Compound, Symmetry, Method, Electronic DOS in a window of about ±0.2 eV centered on the Fermi energy [states/eV per atom]
La2W2C3, C2/m, r2SCAN, 0.359